Simulation summary

Crystal	Space group	Functional	Formation energy from the elements [eV per atom]
K2LiSb	R3m	HSE06	-0.50